Simulation summary

scalar-relativistic r2SCAN gives the iron–tin neutral-atom pair in isolation (lowest electronic state found, positive if the Sn end is positive) a dipole moment (0.3 Å apart) of 1.89 D, a dipole moment (0.35 Å apart) of 2.13 D, a dipole moment (0.4 Å apart) of 1.63 D, a dipole moment (0.45 Å apart) of -1.01 D, a dipole moment (0.5 Å apart) of -0.56 D and a dipole moment (0.6 Å apart) of 1.93 D.
ωB97M-V without VV10//ωB97X-D3(BJ) predicts that gaseous WCl5(SMe2) (name: pentachloro(dimethyl sulfide)tungsten) has a dipole moment of 5.73 D.
ωB97X-D3(BJ) gives gaseous RhH(CH2CHCH2)I(CO)2 a dipole moment of 5.36 D.
ωB97X-D3(BJ) gives gaseous Co(OSi(OH)3)Cp a dipole moment of 2.22 D.